DFT results

When Lu12Zr10GeSiO42 in Cm is calculated with HSE06 hybrid DFT, the theoretical energy gap is 5.79 eV.